According to hybrid DFT (HSE06), tetragonal ordered ZrGe0.875Si0.125O4 in I-4, tetragonal has a volumetric mass density of 5.96 g/cm³ and a ΔE vs. competing phases of 12 meV/atom. According to DFT (r2SCAN), the rhombohedral BaAl2O(BO3)2(0001) surface in R32, rhombohedral has a specific surface energy of 0.77 J/m2. According to DFT (r2SCAN), the (041) surface of orthorhombic tantalum tungsten boride (TaWB) in Cmcm, orthorhombic has a specific surface energy of 3.70 J/m2. At the DFT (r2SCAN) level, tetragonal copper magnesium gallium sulfide (CuMg2GaS4) in I-42m, tetragonal shows a r2SCAN high-frequency relative permittivity of 5.21. At the r2SCAN+rVV10 level, LiTi3Te6 in P-31m shows a volumetric mass density of 5.78 g/cm³, a ΔE vs. competing phases of 0 meV/atom, a cohesive energy per atom of 4.03 eV per atom and a D(EF) of 0.50 per eV per atom. According to r2SCAN+U+rVV10, BaPr2NiO5 in Immm (remark: 4f moments left out) has a magnetic moment of 0.00 Bohr magnetons per atom. At the RPBE level, the orthorhombic Sc4As3Se(010) surface in Cmmm, orthorhombic shows an energy of oxygen adsorption with the revised Perdew–Burke–Ernzerhof (RPBE) functional of 0.35 eV. According to the study of a defect in HSE06 (with r2SCAN's lattice and size correction), K on Sr's site in SrTi2O5 in Cmcm has a donor level below the CBM (HSE06) of 2.71 eV, a HSE06 defect acceptor level above the VBM of 1.25 eV and a HSE06 trap depth of the deepest defect level, relative to the nearest band edge of 1.25 eV. At the DFT (r2SCAN) level, hexagonal Sr-Pd compound Sr2Pd3 in P63/mmc, hexagonal shows a cell volume per atom of 23.5 Å³/atom. At the DFT (r2SCAN) level, the (102) surface of orthorhombic cesium iron oxide (Cs2FeO4) in Pnma, orthorhombic shows a specific surface energy of 0.24 J/m2. At the DFT (r2SCAN) level, InSnO2 in R-3m shows a specific surface energy of the easiest face in its most favourable termination of 0.49 J/m2 and an electron work function for the energetically most favorable surface orientation and termination of 4.24 eV. At the DFT (r2SCAN) level, the orthorhombic Nb4SiC2(023) surface in Cmcm, orthorhombic shows a work function Φ of 3.75 eV. According to DFT (r2SCAN), the (310) surface of tetragonal scandium zirconium nitride (ScZr4N4) in I4/m, tetragonal has a specific surface energy of 1.59 J/m2. According to DFT (r2SCAN), Fe3Ni2 in P4/mmm has a volumetric mass density of 8.36 g/cm³, a ΔE vs. competing phases of 18 meV/atom, a cohesive energy per atom of 4.73 eV per atom and a D(EF) of 0.67 per eV per atom. At the DFT (r2SCAN) level, V6CrGa in I4/mmm shows a bulk modulus B of 195 GPa. According to DFT (r2SCAN), tetragonal lithium lanthanum nickel germanide (LiLa2Ni4Ge3) in P-4m2, tetragonal has a cell volume per atom of 16.9 Å³/atom. According to DFT (r2SCAN), the (012) surface of triclinic iron germanide (Fe13Ge2) in P-1, triclinic has a specific surface energy of 2.20 J/m2. According to r2SCAN+rVV10, ferrielectric CuInP2S6 has a volumetric mass density of 3.42 g/cm³, a ΔE vs. competing phases of 1 meV/atom and a cohesive energy per atom of 3.67 eV per atom. At the DFT (r2SCAN) level, rhombohedral ZnGaAsS in R3m, rhombohedral shows a modulus of rigidity (G) of 42 GPa and a Young's modulus of 105 GPa. At the DFT (r2SCAN) level, monoclinic terbium ruthenium osmium silicide (Tb18RuOs35Si36) in C2, monoclinic shows a cell volume per atom of 16.7 Å³/atom. According to DFT (r2SCAN), tetragonal aluminum titanium nitride (AlTiN2) in P4/mmm, tetragonal has a volumetric mass density of 4.74 g/cm³, a ΔE vs. competing phases of 267 meV/atom, a cohesive energy per atom of 5.98 eV per atom and a D(EF) of 0.25 per eV per atom. At the PBE0 level, orthorhombic barium strontium titanium oxide (Ba8Sr23TiO32) in Pmmm, orthorhombic (remark: the magnetic order is undecided) shows a maximum local moment m_max of 1.36 μ_B and a magnetisation μ0M of 0.02 T. According to DFT (r2SCAN), trigonal Cs24Pr7LuSb16O48 in P-3m1, trigonal (remark: 4f moments left out) has a magnetic moment of 0.00 Bohr magnetons per atom. At the DFT (r2SCAN) level, triclinic vanadium beryllium tin antimonide (VBe7Sn8Sb16) in P1, triclinic shows a cell volume per atom of 28.7 Å³/atom. According to hybrid DFT (HSE06), orthorhombic bismuth indium telluride (BiInTe) in Pnma, orthorhombic (remark: without spin-orbit coupling) has a calculated bandgap energy of 0.53 eV. At the DFT (r2SCAN) level, a neutral strontium vacancy in cubic strontium iridium oxide (Sr4Ir6O19) in I23, cubic (in the strontium-rich limit) shows a ΔEf of 8.44 eV. According to DFT (r2SCAN), MgPt2Al in P4/mmm has a magnetic moment of 0.00 Bohr magnetons per atom. According to revTPSS, monoclinic palladium boride (Pd5B) in P21/c, monoclinic has a cell volume per atom of 13.5 Å³/atom. At the r2SCANh level, triclinic bismuth gallium molybdenum sulfide (Bi8Ga16MoS31) in P1, triclinic shows a ΔHf of -0.64 eV per atom. According to hybrid DFT (HSE06), Ba2CaTeO6 in Fm-3m has a calculated smallest valence-to-conduction band separation at the same k-point of 5.28 eV. At the DFT (r2SCAN) level, tetragonal ZnBeGe2N4 in I-4, tetragonal shows a calculated smallest valence-to-conduction band separation at the same k-point of 2.91 eV. According to DFT (r2SCAN), the (01-12) surface of trigonal gold gallium antimonide (Au2Ga2Sb) in P-3m1, trigonal (remark: perhaps lowered by a distortion) has a specific surface energy of 0.41 J/m2.